Computed values

| formula | symmetry | system | method | remark | result |
|---|---|---|---|---|---|
| Sc4CP2(010) | Pbam | 5.2 Å thin film | DFT-PBEsol | - | theoretical band-gap energy 0.00 eV |
| Sr2Ni2S5O | Amm2 | - | PET-MAD-S 1.6 (machine-learned potential) | doubtful: it relaxed to a cell whose proportions differ from the given one's by over 8% | Γ-point frequency of the computational cell's topmost phonon branch 541.0 cm⁻¹; alloy formation enthalpy from the P63/mmc parent compounds SrNiO3 and SrNiS3 65.75 meV per atom |